First-principles data

tetragonal Ba₃GeO₅ (I4/mcm) by r2SCAN+U ΔSCF, scaled to measurement => predicted lowest Ce³⁺ 4f → 5d excitation energy 2.91 eV
rhombohedral MgSeO₄·2H₂O (R3) by DFT-HSE06 => calculated minimum direct energy gap 6.06 eV